First-principles data

r²SCAN gives LiTbCu2P2 (P-3m1) a D(EF) of 0.056 per eV per atom.